Relaxed structures from a DFT study of a Si vacancy near the interface of HfO2 on Si(001)

They can include metastable forms and reference structures, such as a clean host or a free molecule. Learned potentials proposed many of the starting structures, and made any amorphous part.

A periodic cell (H8Hf78O180Si207), relaxed in HSE06:
473
Lattice="10.8885 10.8885 0 -10.8885 10.8885 0 -0.3885 -0.5417 31.6355" pbc="T T T"
O 1.334 9.371 0.186
O 1.331 20.256 0.174
O 1.179 4.148 0.306
O 1.178 15.037 0.297
Si -3.254 8.4 0.406
Si 7.634 8.399 0.405
Si 0.157 10.493 0.404
Si -5.525 10.72 0.441
Si 5.356 10.716 0.447
Si 0.161 21.383 0.402
Si 2.396 3.081 0.57
Si 2.396 13.973 0.56
Si -0.028 5.195 0.661
Si 2.385 8.236 0.718
Si -5.056 15.865 0.739
Si 5.824 15.871 0.736
Si -0.027 16.087 0.652
Si 2.387 19.126 0.709
Si -3.453 14.077 0.768
Si 7.432 14.082 0.768
Si 1.224 1.325 1.692
Si -1.566 9.5 1.704
Si 9.323 9.5 1.701
Si 1.222 12.217 1.687
Si -1.594 4.046 1.941
Si 3.967 4.12 1.939
Si -4.204 6.811 1.903
Si 6.687 6.808 1.905
Si -6.967 9.522 1.89
Si 3.919 9.519 1.9
Si -4.366 12.237 1.863
Si 6.52 12.238 1.862
Si -1.592 14.936 1.933
Si 3.961 15.011 1.938
Si 1.125 6.76 1.979
Si 1.126 17.651 1.971
Si -2.882 10.889 3.126
Si 8.008 10.886 3.124
Si -0.169 2.621 3.157
Si -5.614 8.145 3.239
Si 5.277 8.139 3.242
Si -0.271 8.173 3.212
Si -8.345 10.924 3.19
Si 2.537 10.926 3.189
Si -0.172 13.514 3.153
Si -0.268 19.059 3.21
Si -2.85 5.493 3.305
Si 2.58 5.461 3.282
Si -5.68 13.565 3.297
Si 5.203 13.567 3.295
Si -2.846 16.376 3.304
Si 2.573 16.355 3.282
Si 1.184 4.035 4.536
Si -4.234 9.54 4.535
Si 1.144 9.546 4.526
Si 6.659 9.531 4.535
Si -1.546 12.219 4.549
Si 9.346 12.212 4.549
Si 1.171 14.932 4.534
Si 1.149 20.432 4.525
Si 3.902 6.826 4.633
Si -7.026 12.228 4.64
Si 3.856 12.23 4.639
Si -4.269 14.972 4.58
Si 6.615 14.975 4.577
Si 3.897 17.723 4.63
Si -1.521 6.83 4.663
Si -1.516 17.711 4.662
Si -0.139 5.423 5.929
Si 2.508 8.195 5.923
Si -5.607 10.871 5.932
Si -0.202 10.879 5.928
Si 5.279 10.866 5.919
Si 10.692 10.871 5.93
Si -2.897 13.602 5.919
Si 7.992 13.601 5.907
Si -0.147 16.309 5.948
Si 2.509 19.089 5.934
Si 2.514 2.72 5.964
Si 5.261 5.435 5.958
Si -2.917 8.198 5.952
Si 7.979 8.184 5.953
Si 2.499 13.617 5.953
Si 5.254 16.331 5.953
Si 1.151 1.355 7.293
Si -1.534 4.079 7.263
Si 3.89 4.081 7.317
Si -4.276 6.827 7.287
Si 1.191 6.802 7.302
Si 6.624 6.812 7.295
Si -6.99 9.535 7.29
Si -1.555 9.539 7.314
Si 3.898 9.525 7.275
Si 9.344 9.522 7.314
Si -4.263 12.249 7.299
Si 6.626 12.242 7.28
Si 1.141 12.255 7.288
Si -1.544 14.962 7.29
Si 3.873 14.977 7.303
Si 1.191 17.694 7.312
Si -0.191 2.729 8.642
Si -2.893 5.46 8.6
Si -0.19 8.167 8.649
Si 5.248 8.157 8.641
Si -8.35 10.905 8.639
Si 2.536 10.905 8.605
Si 5.242 13.599 8.63
Si -2.904 16.336 8.643
Si 2.547 5.453 8.683
Si -5.643 8.167 8.657
Si -2.913 10.896 8.685
Si 7.977 10.881 8.661
Si -5.628 13.607 8.672
Si -0.199 13.61 8.668
Si 2.543 16.345 8.692
Si -0.185 19.048 8.674
Si -4.279 4.116 9.927
Si -1.545 1.371 9.99
Si 1.161 4.083 10.019
Si -6.968 6.813 10.048
Si -1.556 6.8 9.996
Si 3.926 6.807 10.033
Si -9.688 9.541 10.004
Si -4.3 9.53 10.029
Si 6.592 9.517 10.009
Si 1.194 9.552 9.964
Si 3.873 12.238 9.996
Si -7.023 12.263 10.03
Si -1.549 12.26 10.043
Si -4.272 14.997 10.017
Si 1.167 14.966 10.029
Si -1.544 17.671 10.025
Si -0.149 0.042 11.346
Si -2.939 2.763 11.264
Si 2.567 8.223 11.318
Si 2.519 2.748 11.414
Si -5.596 5.42 11.373
Si 5.253 5.432 11.426
Si -0.189 5.459 11.367
Si -2.945 8.129 11.359
Si 7.936 8.119 11.353
Si -8.332 8.193 11.385
Si -5.68 10.895 11.388
Si -0.145 10.893 11.359
Si 5.213 10.873 11.366
Si 2.528 13.594 11.378
Si -2.9 13.659 11.377
Si -0.18 16.323 11.408
Si 1.226 6.866 12.638
Si -1.534 9.496 12.628
Si 9.344 9.526 12.577
Si 6.566 12.338 12.602
Si -1.628 4.099 12.66
Si -4.348 12.344 12.664
Si 3.929 14.933 12.709
Si 1.236 17.681 12.721
Si 1.157 1.41 12.799
Si 3.836 4.122 12.814
Si -4.274 6.769 12.785
Si 6.617 6.769 12.804
Si -7.019 9.547 12.81
Si 3.881 9.516 12.782
Si 1.195 12.241 12.78
Si -1.534 14.971 12.802
Si -2.923 10.939 13.821
Si 7.979 10.968 13.796
Si -0.201 19.069 13.941
Si -0.17 8.14 13.992
Si -0.259 2.844 14.071
Si 2.537 5.619 14.145
Si -5.667 8.117 14.133
Si 5.204 8.099 14.146
Si 5.259 13.592 14.119
Si 2.637 16.309 14.083
Si -2.882 5.41 14.156
Si -8.377 10.936 14.2
Si 2.523 10.876 14.175
Si -5.668 13.645 14.153
Si -0.141 13.621 14.165
Si -2.902 16.293 14.201
Si 6.675 9.618 15.126
Si -4.121 9.511 15.181
Si -1.657 1.382 15.27
Si 0.766 4.597 15.333
Si -1.646 12.197 15.303
Si -1.161 6.498 15.38
Si 1.206 9.381 15.441
Si -9.778 9.46 15.407
Si -1.413 17.687 15.393
Si -4.29 4.059 15.544
Si 1.306 14.984 15.507
Si -6.969 6.741 15.604
Si 3.968 12.18 15.552
Si -6.979 12.274 15.592
Si -4.308 14.953 15.601
Si 3.855 6.886 15.723
Si -2.598 8.176 16.426
Si 8.129 8.391 16.405
Si -0.508 10.562 16.509
Si 10.337 10.67 16.536
O 1.536 3.83 16.605
Si 1.987 18.539 16.62
Si -5.32 10.867 16.73
Si 7.683 13.238 16.749
Si 0.346 16.776 16.692
Si 5.598 10.895 16.755
Si -3.214 13.198 16.753
Si 2.925 13.848 16.87
Si 2.132 7.913 17.037
Si 2.892 3.037 17.059
Si 5.137 5.278 17.092
Si 5.143 16.097 17.057
O -1.622 9.406 17.171
O 9.181 9.558 17.175
O -3.805 7.605 17.313
O 7.032 7.692 17.331
O -4.263 12.015 17.29
O 6.658 12.051 17.294
O 4.041 14.913 17.521
O 4.055 4.078 17.605
H 2.933 9.113 17.574
H -2.511 2.9 17.942
O -0.266 0.474 18.01
O -5.861 9.895 17.957
O 5.167 9.938 18.029
O -0.276 11.292 17.982
H -2.529 13.739 17.953
H 2.191 18.974 18.021
O 0 16.324 18.204
O 2.4 13.209 18.289
O -5.154 5.75 18.49
O 5.785 5.784 18.52
O -8.355 13.199 18.471
Hf -4.866 7.962 18.992
Hf 6.016 7.998 19.031
Hf -1.616 10.198 19.258
Hf 9.256 10.238 19.276
O -3.117 8.925 19.395
O 7.759 8.987 19.429
Hf 1.013 12.265 19.421
Hf 0.975 1.46 19.495
O 1.666 10.297 19.548
O 3.944 7.838 19.578
O -6.945 7.868 19.561
Hf 3.666 9.93 19.628
O -9.185 10.345 19.555
O -2.23 5.994 19.695
Hf -7.187 9.975 19.701
O -0.299 2.966 19.78
O -0.29 13.712 19.762
O -2.783 11.733 19.852
O 8.105 11.77 19.925
Hf -0.741 15.735 19.938
O -2.261 17.04 19.859
O -6.534 11.908 20.017
O 4.338 11.895 19.967
O -4.887 13.867 20.035
O 5.973 13.878 20.021
Hf -6.908 14.021 20.183
Hf 3.938 14.002 20.196
O -0.741 8.717 20.274
O -0.738 19.656 20.276
Hf -4.107 4.891 20.415
Hf -4.029 15.844 20.431
O 2.548 4.524 20.501
Hf -0.93 4.789 20.48
O 2.492 15.415 20.482
O -5.355 9.685 20.604
O 5.473 9.666 20.625
O -2.36 14.65 20.608
O -4.279 7.048 20.667
O 6.569 7.119 20.745
O -0.395 11.25 20.743
O -0.381 0.39 20.765
Hf 6.24 11.658 20.796
Hf -4.608 11.754 20.761
O -2.459 3.697 20.948
O 2.093 12.838 21.047
O 4.812 15.924 21.021
O 4.863 5.035 21.05
Hf 3.352 6.568 21.123
Hf -2.454 7.837 21.14
O -8.808 12.818 21.114
Hf 3.348 17.484 21.111
Hf -2.461 18.733 21.159
Hf -1.652 12.883 21.328
Hf 0.88 9.56 21.444
Hf -1.712 1.871 21.5
Hf -9.999 9.572 21.455
O 0.361 16.147 21.533
O 1.563 7.651 21.594
O -7.9 10.013 21.632
O 2.95 10.035 21.591
O 1.535 18.522 21.56
O 0.568 5.298 21.655
O -3.216 9.808 21.868
O 7.593 9.905 21.902
O -1.658 6.188 22.245
O 7.272 12.707 22.244
O -3.532 12.78 22.163
O 4.047 13.749 22.232
O -6.849 13.762 22.245
Hf 1.788 3.766 22.331
O -6.398 7.609 22.288
O 4.44 7.611 22.326
Hf 1.67 14.671 22.272
O -1.724 17.233 22.419
O -0.19 2.825 22.539
O -4.03 4.942 22.49
O -0.217 13.681 22.542
O -3.941 15.823 22.483
O -5.603 11.321 22.638
Hf -5.146 9.07 22.726
O 5.214 11.289 22.661
Hf -7.651 11.718 22.72
Hf 3.187 11.703 22.71
O -0.705 8.657 22.812
Hf 5.692 9.053 22.758
O -0.71 19.615 22.816
O 3.045 16.324 22.917
O 3.104 5.408 22.962
Hf 0.247 6.766 23.039
Hf 0.177 17.642 22.986
O -3.4 7.875 23.191
O 7.446 7.954 23.246
O -9.778 10.623 23.247
O 1.075 10.604 23.247
Hf -5.813 15.397 23.214
Hf 4.994 15.408 23.215
O -1.644 11.608 23.397
O 9.306 11.616 23.363
O 2.096 2.208 23.717
Hf -2.233 9.714 23.707
Hf 8.612 9.731 23.718
O 2.044 13.107 23.657
Hf -3.043 5.959 23.996
Hf -3.014 16.883 24.017
Hf 0.263 1.469 24.087
O 0.928 5.018 24.12
Hf -4.064 12.337 24.078
Hf 0.22 12.342 24.076
Hf 6.691 12.339 24.141
O 0.882 15.92 24.051
O 1.646 18.616 24.327
O 1.669 7.689 24.37
O -4.162 10.301 24.386
O -4.845 14.097 24.363
O 5.904 14.109 24.436
O -5.117 5.95 24.529
O 5.777 5.958 24.523
O 6.678 10.321 24.452
O -7.551 10.599 24.476
O 3.309 10.58 24.481
O -5.873 8.555 24.733
O -0.963 6.615 24.792
O 4.985 8.541 24.768
O -0.927 17.526 24.835
Hf 2.62 16.886 24.94
Hf 2.667 5.942 24.985
O 3.714 4.199 25.119
O 3.653 15.14 25.074
O -2.321 4.385 25.211
O -2.312 15.292 25.219
Hf -9.205 9.569 25.254
Hf 1.673 9.556 25.269
O 0.268 2.838 25.548
O 0.27 13.724 25.53
O -5.715 12.188 25.581
O 5.091 12.177 25.613
O -1.996 9.584 25.695
O 8.886 9.595 25.699
O 7.972 12.381 25.746
Hf -0.345 4.784 25.773
O -3.21 7.019 25.811
O -10.131 11.278 25.783
O 0.748 11.27 25.783
O -2.872 12.366 25.764
Hf -0.347 15.669 25.764
O -3.199 17.917 25.844
Hf -6.076 10.239 25.874
Hf 4.779 10.219 25.905
Hf -5.18 7.226 26.098
Hf 5.717 7.217 26.113
Hf -6.485 13.825 26.432
Hf 4.402 13.891 26.368
O -7.208 6.823 26.476
O 3.701 6.8 26.517
O 1.431 16.548 26.54
O 1.444 5.645 26.578
Hf -1.46 7.748 26.563
Hf -1.436 18.641 26.567
O 0.357 8.687 26.724
O 0.378 19.592 26.72
O -7.803 9.481 26.77
O 3.056 9.462 26.794
Hf -3.059 14.148 26.849
Hf -3.059 3.259 26.863
O -4.921 4.149 26.908
O -4.927 15.019 26.906
O -4.636 9.167 27.035
O 6.238 9.15 27.059
Hf -2.845 10.732 27.303
Hf 8.039 10.715 27.316
O 2.544 13.564 27.334
Hf 0.507 1.806 27.365
O 2.535 2.664 27.362
O -1.084 3.368 27.361
Hf 0.512 12.694 27.352
O -1.078 14.253 27.352
O -0.973 5.969 27.498
O -0.962 16.859 27.508
O -1.039 0.474 27.852
O -6.357 11.193 27.93
O -1.038 11.359 27.855
O 4.526 11.153 27.956
O 7.138 12.549 28.025
O -3.752 12.559 28.022
Hf 2.377 6.647 28.144
O -4.738 6.703 28.114
O 6.146 6.695 28.13
Hf 2.367 17.532 28.113
O -1.966 8.871 28.202
O 8.946 8.887 28.205
O -9.426 11.089 28.545
O 1.454 11.084 28.548
O -3.039 4.296 28.742
O 3.705 5.252 28.703
Hf -0.053 9.7 28.695
O -3.032 15.181 28.731
O 3.71 16.143 28.657
Hf -0.04 20.596 28.696
Hf -7.735 9.914 28.789
Hf 3.135 9.91 28.822
O -6.128 13.802 28.785
O 4.765 13.802 28.785
Hf -5.011 4.854 28.893
Hf -5.006 15.733 28.893
Hf -0.766 4.612 29.026
O -9.214 8.444 28.982
O 1.65 8.443 29
Hf -0.762 15.493 29.018
O 0.552 2.961 29.09
O 0.566 13.845 29.077
Hf 2.524 3.599 29.176
O 1.231 5.348 29.199
O -6.481 8.432 29.234
O 4.367 8.397 29.243
Hf 6.349 8.449 29.19
Hf -4.502 8.454 29.174
O -3.922 10.412 29.174
O 6.96 10.401 29.183
Hf 2.54 14.483 29.155
O 1.242 16.229 29.175
Hf -5.213 12.019 29.277
Hf 5.667 12.017 29.274
O -3.396 7.372 30.519
O 7.486 7.376 30.517
O -0.665 10.233 30.515
O 10.233 10.248 30.514
O 4.444 10.841 30.65
O -6.432 10.855 30.646
O -5.511 4.852 30.807
O -8.116 13.326 30.776
O 2.775 13.328 30.768
O -5.485 15.73 30.809
O -1.103 5.108 30.912
H -3.639 13.196 30.922
H 7.255 13.2 30.924
O -1.096 16.001 30.901
H 2.651 7.019 31.199
H 2.653 17.908 31.191
O -4.798 9.032 31.607
O 6.078 9.023 31.609

A periodic cell (H8Hf78O180Si207, charge -1, net moment 1 μB), relaxed in HSE06:
473
Lattice="10.8885 10.8885 0 -10.8885 10.8885 0 -0.3885 -0.5417 31.6355" pbc="T T T"
O 1.337 9.367 0.181
O 1.335 20.254 0.174
O 1.181 4.147 0.304
O 1.18 15.035 0.297
Si -3.251 8.399 0.404
Si 7.635 8.399 0.406
Si 0.16 10.489 0.401
Si -5.521 10.721 0.443
Si 5.361 10.719 0.448
Si 0.163 21.38 0.401
Si 2.397 3.08 0.571
Si 2.398 13.97 0.559
Si -0.027 5.194 0.66
Si 2.388 8.234 0.717
Si -5.054 15.864 0.739
Si 5.828 15.869 0.735
Si -0.025 16.084 0.653
Si 2.39 19.124 0.711
Si -3.45 14.076 0.77
Si 7.436 14.081 0.769
Si 1.225 1.323 1.693
Si -1.563 9.497 1.704
Si 9.326 9.498 1.703
Si 1.225 12.213 1.684
Si -1.591 4.045 1.943
Si 3.969 4.118 1.94
Si -4.201 6.809 1.903
Si 6.689 6.807 1.905
Si -6.964 9.521 1.892
Si 3.922 9.518 1.899
Si -4.362 12.235 1.867
Si 6.524 12.237 1.865
Si -1.59 14.934 1.935
Si 3.965 15.008 1.937
Si 1.127 6.758 1.979
Si 1.129 17.648 1.972
Si -2.877 10.885 3.127
Si 8.01 10.885 3.127
Si -0.166 2.62 3.16
Si -5.61 8.142 3.24
Si 5.279 8.138 3.243
Si -0.268 8.17 3.214
Si -8.343 10.922 3.192
Si 2.54 10.923 3.19
Si -0.168 13.508 3.152
Si -0.266 19.057 3.213
Si -2.847 5.491 3.307
Si 2.581 5.459 3.284
Si -5.678 13.564 3.3
Si 5.207 13.566 3.298
Si -2.845 16.375 3.305
Si 2.578 16.35 3.281
Si 1.186 4.034 4.54
Si -4.229 9.535 4.537
Si 1.147 9.543 4.529
Si 6.66 9.531 4.537
Si 1.178 14.924 4.532
Si 1.151 20.429 4.528
Si 3.904 6.825 4.635
Si -7.024 12.226 4.644
Si -1.541 12.215 4.551
Si 3.859 12.227 4.641
Si 9.348 12.211 4.553
Si -4.267 14.971 4.583
Si 6.618 14.973 4.582
Si 3.902 17.718 4.632
Si -1.518 6.827 4.667
Si -1.515 17.709 4.665
Si -0.138 5.421 5.936
Si 2.509 8.191 5.929
Si -5.603 10.868 5.932
Si -0.199 10.874 5.934
Si 5.281 10.864 5.924
Si 10.694 10.869 5.934
Si -2.893 13.598 5.92
Si 7.996 13.6 5.914
Si -0.141 16.301 5.94
Si 2.514 19.084 5.935
Si 2.516 2.718 5.968
Si 5.262 5.434 5.962
Si -2.913 8.194 5.958
Si 7.978 8.185 5.956
Si 2.504 13.611 5.959
Si 5.258 16.328 5.959
Si 1.152 1.354 7.298
Si -1.531 4.077 7.272
Si 3.891 4.081 7.323
Si -4.27 6.823 7.295
Si 1.192 6.8 7.311
Si 6.623 6.814 7.299
Si -6.984 9.53 7.292
Si -1.55 9.534 7.323
Si 3.899 9.523 7.282
Si 9.343 9.522 7.318
Si -4.258 12.245 7.3
Si 1.146 12.249 7.296
Si 6.628 12.241 7.286
Si -1.535 14.958 7.286
Si 3.879 14.971 7.31
Si 1.195 17.683 7.306
Si -2.888 5.459 8.614
Si -8.345 10.902 8.637
Si 2.535 10.896 8.62
Si 5.249 13.597 8.644
Si -2.894 16.335 8.633
Si -0.187 2.728 8.652
Si 2.547 5.449 8.693
Si -5.638 8.164 8.663
Si -0.189 8.161 8.663
Si 5.244 8.154 8.651
Si -2.91 10.893 8.69
Si 7.978 10.884 8.67
Si -5.624 13.603 8.671
Si -0.196 13.605 8.671
Si 2.547 16.34 8.694
Si -0.183 19.036 8.662
Si -4.27 4.114 9.945
Si -1.544 1.375 10.002
Si 1.162 4.082 10.034
Si -1.551 6.796 10.016
Si 3.919 6.806 10.048
Si -9.688 9.525 9.984
Si -4.293 9.526 10.038
Si 1.194 9.543 9.985
Si 6.591 9.516 10.016
Si 3.876 12.233 10.006
Si -7.02 12.262 10.029
Si -1.544 12.256 10.048
Si -4.261 15.001 10.002
Si 1.17 14.962 10.032
Si -1.542 17.669 10.022
Si -6.964 6.807 10.051
Si -0.14 0.022 11.324
Si -2.921 2.777 11.295
Si 2.526 2.74 11.419
Si -5.589 5.426 11.386
Si 5.264 5.423 11.413
Si -0.184 5.454 11.392
Si -2.939 8.128 11.376
Si 7.938 8.115 11.353
Si -8.332 8.192 11.377
Si 2.549 8.204 11.352
Si -5.678 10.894 11.388
Si -0.152 10.885 11.375
Si 5.212 10.868 11.38
Si 2.53 13.591 11.386
Si -2.898 13.665 11.368
Si -0.177 16.323 11.407
Si 9.348 9.523 12.57
Si 6.57 12.337 12.608
Si -1.609 4.108 12.709
Si 1.213 6.847 12.693
Si -1.523 9.48 12.658
Si -4.342 12.35 12.654
Si 3.934 14.931 12.713
Si 1.241 17.679 12.718
Si 1.157 1.375 12.778
Si 3.859 4.122 12.804
Si -4.259 6.762 12.806
Si 6.613 6.766 12.801
Si -7.019 9.541 12.805
Si 3.875 9.509 12.797
Si 1.195 12.237 12.788
Si -1.533 14.974 12.799
Si -2.929 10.946 13.813
Si 7.987 10.964 13.797
Si -0.196 19.07 13.936
Si -0.204 2.82 14.062
Si -5.666 8.126 14.132
Si -0.209 8.104 14.052
Si -5.66 13.645 14.146
Si 5.265 13.593 14.127
Si 2.643 16.31 14.085
Si -2.851 5.45 14.202
Si 2.545 5.562 14.156
Si 5.198 8.083 14.156
Si -8.372 10.931 14.192
Si 2.514 10.868 14.192
Si -0.142 13.624 14.165
Si -2.903 16.295 14.198
Si 6.676 9.61 15.119
Si -4.194 9.592 15.181
Si -1.639 1.385 15.254
Si -1.657 12.208 15.297
Si 0.787 4.546 15.359
Si -9.773 9.46 15.405
Si -1.41 17.687 15.387
Si -4.279 4.068 15.541
Si -1.218 6.556 15.527
Si 1.186 9.376 15.456
Si 1.309 14.983 15.505
Si -6.962 6.742 15.605
Si 3.971 12.178 15.554
Si -6.989 12.289 15.583
Si -4.311 14.959 15.598
Si 3.84 6.866 15.73
Si -2.686 8.248 16.369
Si 8.135 8.392 16.401
Si -0.53 10.573 16.503
Si 10.339 10.672 16.528
O 1.558 3.779 16.643
Si 1.99 18.536 16.616
Si -5.362 10.914 16.726
Si 7.698 13.242 16.733
Si 0.348 16.776 16.685
Si 5.61 10.895 16.75
Si -3.223 13.207 16.751
Si 2.932 13.849 16.872
Si 2.919 3.015 17.074
Si 5.138 5.272 17.102
Si 2.134 7.925 17.06
Si 5.153 16.094 17.058
O -1.679 9.464 17.166
O 9.185 9.558 17.174
O -3.872 7.66 17.298
O 7.045 7.691 17.336
O -4.287 12.044 17.299
O 6.676 12.048 17.282
O 4.046 14.913 17.534
O 4.077 4.06 17.648
H 2.958 9.129 17.574
H -2.497 2.896 17.93
H -2.534 13.747 17.95
O -0.264 0.476 18.006
O -5.894 9.94 17.964
O 5.187 9.942 18.033
O -0.278 11.306 17.978
H 2.183 18.968 18.02
O -0.001 16.328 18.2
O 2.406 13.215 18.296
O -5.146 5.747 18.495
O 5.799 5.784 18.526
O -8.316 13.169 18.493
Hf -4.877 7.976 18.987
Hf 6.022 8.001 19.026
Hf -1.625 10.199 19.239
Hf 9.258 10.243 19.268
O -3.128 8.931 19.403
O 7.761 8.992 19.433
Hf 1.007 12.263 19.409
Hf 0.975 1.463 19.486
O 1.664 10.298 19.542
O 3.949 7.839 19.577
O -6.958 7.877 19.561
Hf 3.665 9.928 19.613
O -9.191 10.347 19.559
O -2.237 6.015 19.701
Hf -7.193 9.983 19.697
O -0.298 2.969 19.779
O -0.288 13.717 19.762
O -2.783 11.735 19.851
O 8.103 11.772 19.922
Hf -0.741 15.738 19.931
O -2.26 17.047 19.859
O 4.333 11.896 19.962
O -4.886 13.87 20.04
O 5.967 13.879 20.019
O -6.541 11.912 20.068
Hf -6.905 14.024 20.166
Hf 3.931 14.004 20.175
O -0.747 8.723 20.267
O -0.737 19.661 20.27
Hf -4.114 4.901 20.402
Hf -4.031 15.85 20.424
O 2.546 4.524 20.499
Hf -0.93 4.799 20.459
O 2.488 15.418 20.476
O -5.365 9.686 20.608
O 5.468 9.671 20.623
O -2.361 14.655 20.6
O -4.289 7.053 20.667
O 6.569 7.127 20.749
O -0.395 11.253 20.738
O -0.384 0.395 20.763
Hf -4.604 11.749 20.768
Hf 6.236 11.665 20.788
O -2.459 3.706 20.93
O 4.861 5.043 21.046
O 2.089 12.839 21.042
O 4.806 15.928 21.016
Hf 3.349 6.569 21.114
Hf -2.46 7.836 21.128
O -8.824 12.818 21.119
Hf 3.343 17.487 21.104
Hf -2.458 18.737 21.157
Hf -1.651 12.887 21.318
Hf 0.875 9.563 21.433
Hf -1.713 1.88 21.491
Hf -10.003 9.575 21.453
O 0.358 16.146 21.53
O 0.56 5.295 21.649
O 1.556 7.651 21.588
O -7.91 10.015 21.638
O 2.946 10.037 21.581
O 1.528 18.522 21.559
O -3.234 9.822 21.875
O 7.587 9.907 21.903
O -1.662 6.189 22.244
O 7.27 12.716 22.235
O -3.527 12.784 22.163
O -6.858 13.772 22.242
O 4.04 13.753 22.221
Hf 1.785 3.763 22.323
O -6.407 7.608 22.287
O 4.433 7.613 22.322
Hf 1.67 14.668 22.262
O -1.728 17.23 22.42
O -0.195 2.825 22.542
O -4.034 4.944 22.483
O -0.218 13.68 22.54
O -3.945 15.825 22.481
O -5.599 11.327 22.648
Hf -5.153 9.069 22.723
Hf 5.689 9.053 22.747
O 5.214 11.296 22.655
Hf -7.646 11.728 22.703
Hf 3.187 11.707 22.694
O -0.712 8.658 22.807
O -0.724 19.61 22.807
O 3.04 16.323 22.912
O 3.1 5.411 22.958
Hf 0.242 6.767 23.03
Hf 0.173 17.64 22.982
O -3.406 7.877 23.186
O 7.441 7.955 23.247
O 1.071 10.6 23.244
Hf -5.817 15.398 23.206
Hf 4.99 15.408 23.203
O -9.795 10.61 23.257
O -1.646 11.606 23.401
O 9.297 11.619 23.361
O 2.094 2.203 23.714
Hf -2.239 9.714 23.702
Hf 8.607 9.733 23.713
O 2.044 13.105 23.651
Hf -3.047 5.96 23.987
O 0.878 15.92 24.049
Hf -3.02 16.884 24.013
Hf 0.26 1.468 24.082
O 0.924 5.019 24.115
Hf -4.066 12.338 24.074
Hf 0.219 12.34 24.07
Hf 6.691 12.341 24.13
O 1.641 18.615 24.325
O 1.666 7.69 24.365
O -4.168 10.301 24.398
O -4.848 14.097 24.356
O 5.9 14.109 24.428
O -5.122 5.949 24.523
O 5.771 5.957 24.521
O 6.67 10.324 24.452
O -7.553 10.602 24.468
O 3.309 10.58 24.471
O -5.879 8.552 24.731
O -0.965 6.616 24.788
O 4.983 8.539 24.763
O -0.93 17.525 24.834
Hf 2.616 16.885 24.933
Hf 2.663 5.942 24.976
O 3.709 4.198 25.117
O 3.648 15.139 25.068
O -2.326 4.386 25.206
Hf -9.206 9.574 25.242
O -2.316 15.292 25.218
Hf 1.673 9.558 25.257
O 0.264 2.838 25.544
O 0.265 13.723 25.526
O -5.718 12.192 25.583
O 5.089 12.179 25.608
O -1.999 9.584 25.692
O 8.88 9.595 25.696
O 7.968 12.382 25.743
Hf -0.349 4.784 25.766
O -3.214 7.019 25.807
O -10.131 11.281 25.785
O 0.75 11.271 25.78
O -2.875 12.367 25.765
Hf -0.351 15.669 25.759
O -3.203 17.915 25.844
Hf -6.076 10.241 25.865
Hf 4.781 10.221 25.894
Hf -5.184 7.225 26.093
Hf 5.712 7.217 26.109
Hf -6.49 13.826 26.43
Hf 4.399 13.89 26.36
O -7.212 6.82 26.473
O 3.696 6.798 26.514
O 1.427 16.545 26.536
O 1.44 5.643 26.572
Hf -1.462 7.749 26.556
Hf -1.439 18.641 26.563
O 0.355 8.688 26.718
O 0.373 19.595 26.716
O -7.803 9.48 26.764
O 3.057 9.463 26.786
Hf -3.063 14.148 26.846
Hf -3.063 3.26 26.856
O -4.925 4.148 26.904
O -4.931 15.019 26.904
O -4.639 9.166 27.033
O 6.235 9.151 27.056
Hf -2.849 10.732 27.298
Hf 8.034 10.716 27.311
Hf 0.509 12.693 27.346
O 2.541 13.564 27.331
O -1.081 14.253 27.349
Hf 0.503 1.806 27.361
O 2.53 2.664 27.362
O -1.088 3.367 27.357
O -0.976 5.968 27.495
O -0.964 16.86 27.506
O -1.042 0.474 27.85
O -6.359 11.193 27.928
O -1.04 11.357 27.851
O 4.525 11.155 27.951
O -3.752 12.561 28.023
O 7.136 12.551 28.022
Hf 2.37 6.642 28.136
O -4.744 6.702 28.111
O 6.14 6.695 28.129
Hf 2.361 17.528 28.107
O -1.968 8.869 28.198
O 8.941 8.886 28.202
O -9.428 11.088 28.543
O 1.452 11.083 28.544
O -3.043 4.297 28.739
O 3.699 5.251 28.702
Hf -0.054 9.699 28.687
O -3.036 15.183 28.729
O 3.705 16.143 28.657
Hf -0.043 20.595 28.691
Hf -7.737 9.911 28.778
Hf 3.134 9.908 28.809
O -6.132 13.801 28.783
O 4.762 13.803 28.783
Hf -5.015 4.853 28.89
Hf -5.011 15.733 28.891
Hf -0.772 4.611 29.022
O -9.216 8.44 28.975
O 1.651 8.44 28.991
Hf -0.767 15.492 29.015
O 0.547 2.96 29.089
O 0.563 13.843 29.074
Hf 2.519 3.598 29.176
O 1.225 5.345 29.196
O -6.48 8.437 29.237
O 4.373 8.407 29.248
Hf -4.502 8.454 29.17
Hf 6.353 8.45 29.187
O -3.923 10.412 29.171
O 6.959 10.403 29.18
Hf 2.536 14.48 29.152
O 1.238 16.226 29.173
Hf -5.216 12.018 29.276
Hf 5.664 12.017 29.271
O -3.396 7.373 30.516
O 7.488 7.377 30.516
O -0.663 10.227 30.511
O 10.235 10.242 30.513
O 4.45 10.849 30.652
O -6.424 10.861 30.651
O -5.508 4.851 30.805
O -8.119 13.324 30.775
O 2.773 13.327 30.765
O -5.484 15.727 30.808
O -1.103 5.104 30.91
H -3.636 13.195 30.924
H 7.259 13.198 30.925
O -1.095 15.996 30.901
H 2.654 7.016 31.199
H 2.656 17.907 31.192
O -4.794 9.032 31.609
O 6.083 9.026 31.609
